DFT results

RbFeCl3 in P63/mmc was studied in MACE-MPA-0 (machine-learned potential), where its cell volume per atom equals 26.4 Å³/atom.
ordered Sn₀.₄Si₀.₆ in Cm was studied in DFT (LDA), where its cell volume per atom equals 25.1 Å³/atom.
NbTi₃O₈ in Immm was studied in PET-OMat-S (machine-learned potential), where its cell volume per atom equals 11.1 Å³/atom.
Within DFT-PBE, SnGe2Te3 in Immm is found to have a cell volume per atom of 29.1 Å³/atom.
monoclinic HfMo₂O₈ in C2/c (biaxially strained by +2% in the (001) plane) was studied in DFT-PBEsol, where its cell volume per atom equals 13.0 Å³/atom.
Within MACE-MPA-0 (machine-learned potential), Nb2Zr3O10 in R-3m (at 2 GPa) is found to have a cell volume per atom of 11.0 Å³/atom.
Ni₃Cu₃Sn₂ in R3̄m (external pressure of 10 GPa) was studied in DFT-PBE, where its cell volume per atom equals 12.9 Å³/atom.
Within DFT-PBE, ScGa₂AlO₆ in Cm (external pressure of 10 GPa) is found to have a cell volume per atom of 10.1 Å³/atom.